| formula | symmetry | method | elastic shear modulus [GPa] | modulus of elasticity in tension [GPa] |
|---|---|---|---|---|
| GdSb2O4I | P2_1/c | r2SCAN meta-GGA | 31 | 75 |
| SrSn3 | R-3m | r2SCAN meta-GGA | 14 | 35 |
| Mg4CoIn7Sn4As16 | I-4 | r2SCAN+rVV10 | 22 | 58 |
| Ag16Cd7AuSi8O32 | P1 | r2SCAN meta-GGA | 16 | 45 |
| Gd3Pt5 | P-62m | r2SCAN+rVV10 | 40 | 109 |
| Na3VSe4 | I-43m | r2SCAN meta-GGA | 3.4 | 9.7 |
| SrMo2O5(SeO3)2 | P-1 | r2SCAN+rVV10 | 26 | 65 |
| ordered In0.875Ga0.125P | F-43m | r2SCAN+rVV10 | 36 | 92 |
| Ge2OsSi21O48 | P1 | r2SCAN meta-GGA | 40 | 90 |
| Cu2VO5 | P2_1/c | r2SCAN+U+rVV10 | 32 | 81 |
| Sc7Pt2S2 | C2/m | r2SCAN meta-GGA | 38 | 99 |
| AlSiCN | Pmc21 | r2SCAN+rVV10 | 150 | 366 |
| TaNb4Ni4P4 | I4/m | r2SCAN meta-GGA | 122 | 310 |
| ZrGaGe | I4_1/amd | r2SCAN meta-GGA | 70 | 173 |
| Sc15RhMo8O48 | Fmm2 | r2SCAN meta-GGA | 89 | 232 |
| Hf2NbC2 | C2/m | r2SCAN meta-GGA | 110 | 279 |